DFT results

(110) ordered TaGa0.5Al0.5 surface in No. 47, 11.6 Å thick film by DFT (PBE) -> DOS near EF (about ±0.2 eV) 0.522 states/eV per atom
(010) Pb2Si surface in No. 44, 13.9 Å thick film by DFT-LDA (remark: doubtful: the cells may differ in a second way, such as a distortion that only some of them made, so their differences needn't come from the stated change) -> DOS near EF (about ±0.2 eV) 0.328 states/eV per atom
NbSe2 in No. 194, atomically thin sheet, layer count 3 by r2SCAN meta-GGA -> DOS near EF (about ±0.2 eV) 0.828 states/eV per atom
Pd4Se in No. 114 by r²SCAN+rVV10 -> DOS near EF (about ±0.2 eV) 0.454 states/eV per atom
PtTiSTe3 in No. 6, atomically thin sheet, layer number N = 1 by PBE+D3(BJ) -> DOS near EF (about ±0.2 eV) 0.268 states/eV per atom
VO2(B), (001)-oriented surface, 12.3 Å thick film by r2SCAN meta-GGA -> DOS near EF (about ±0.2 eV) 0.335 states/eV per atom, spin polarization near the Fermi level 100 %, maximum site-projected spin moment 1.045 μB
FeCo, (110) surface slab, about 10 Å thick, with hafnium in place of the outermost iron by DFT (PBE) -> DOS near EF (about ±0.2 eV) 0.668 states/eV per atom, spin polarization near the Fermi level -14.98 %, maximum site-projected spin moment 2.775 μB
3R-TaS2 by LDA (VWN) -> DOS near EF (about ±0.2 eV) 0.744 states/eV per atom, average vF 2.783 10⁵ m/s
(11-20) CuNiRu2 surface in No. 166, 3.9 Å thick film by DFT (PBE) -> DOS near EF (about ±0.2 eV) 1.842 states/eV per atom
(110) NaCl-type InTe surface, 4.4 Å thick film by revPBE+D3(BJ) (remark: doubtful) -> DOS near EF (about ±0.2 eV) 0.405 states/eV per atom
Ta3Ge4Si2 in No. 21 by DFT (PBE) -> DOS near EF (about ±0.2 eV) 0.377 states/eV per atom
ZrTiSi2 in Pmn21, (010) surface, 6.8 Å film by DFT (PBE) -> DOS near EF (about ±0.2 eV) 0.577 states/eV per atom
(11-20) Nb2Ta2C3 surface in No. 160, 4.7 Å thick film by DFT (PBEsol) -> DOS near EF (about ±0.2 eV) 0.618 states/eV per atom
(100) PtZrGe2 surface in No. 31, 6.1 Å thick film by DFT-LDA -> DOS near EF (about ±0.2 eV) 0.476 states/eV per atom
(110) ordered W0.5Mo0.5Si2 surface in No. 67, 7.8 Å thick film by DFT (PBEsol) -> DOS near EF (about ±0.2 eV) 0.453 states/eV per atom
(110) TiRu2Nb surface in No. 225, 4.4 Å thick film by r2SCAN meta-GGA (remark: doubtful) -> DOS near EF (about ±0.2 eV) 0.785 states/eV per atom
NaAu2CdGe2 in Imm2 by DFT (PBEsol) -> DOS near EF (about ±0.2 eV) 0.250 states/eV per atom, Hill shear modulus 20.82 GPa, E_VRH 56.98 GPa
TiSe in Pnma, (001) surface, 9.4 Å film by DFT (PBE) -> DOS near EF (about ±0.2 eV) 1.162 states/eV per atom
(0001) In surface in No. 194, 5.4 Å thick film by rSCAN -> DOS near EF (about ±0.2 eV) 0.623 states/eV per atom
(0001) TiC surface in No. 194, 17.2 Å thick film by PW91 -> DOS near EF (about ±0.2 eV) 0.149 states/eV per atom
NbNi2In in P4/mmm, (110) surface, 6.6 Å film by DFT (PBEsol) -> DOS near EF (about ±0.2 eV) 0.522 states/eV per atom
WCrSi4 in C2/m, (100) surface, 11.5 Å film by DFT (PBEsol) (remark: doubtful) -> DOS near EF (about ±0.2 eV) 0.556 states/eV per atom
(001) PtIrMn2 surface in No. 12, 4.3 Å thick film by r2SCAN meta-GGA (remark: not the ground state) -> DOS near EF (about ±0.2 eV) 0.844 states/eV per atom, spin polarization near the Fermi level 29.22 %, maximum site-projected spin moment 3.840 μB
ordered RuGe0.5Si0.5, (100) surface slab, about 10 Å thick, with lead in place of the outermost germanium by DFT (PBEsol) -> DOS near EF (about ±0.2 eV) 0.849 states/eV per atom
IrPt in C2/m, (100) surface, 18.0 Å film by DFT (PBE) -> DOS near EF (about ±0.2 eV) 1.381 states/eV per atom
(110) fcc Pd surface, 11.0 Å thick film by optB88-vdW -> DOS near EF (about ±0.2 eV) 2.154 states/eV per atom
(110) Hf2MgN3I surface in No. 123, 9.0 Å thick film by DFT-LDA -> DOS near EF (about ±0.2 eV) 0.261 states/eV per atom
(010) Al2GaLa2As surface in No. 44, 8.7 Å thick film by DFT (PBE) -> DOS near EF (about ±0.2 eV) 0.560 states/eV per atom
(11-20) GaCuPtAs surface in No. 156, 5.7 Å thick film by DFT (PBEsol) -> DOS near EF (about ±0.2 eV) 0.322 states/eV per atom
NiCoGeSi3, (11-20) surface slab, about 8 Å thick, with platinum in place of the outermost cobalt by DFT-LDA -> DOS near EF (about ±0.2 eV) 0.206 states/eV per atom
(010) MoW2 surface in No. 69, 6.7 Å thick film by DFT (PBEsol) -> DOS near EF (about ±0.2 eV) 0.881 states/eV per atom
(100) Ga2TaScSi2 surface in No. 5, 4.5 Å thick film by DFT (PBE) -> DOS near EF (about ±0.2 eV) 0.770 states/eV per atom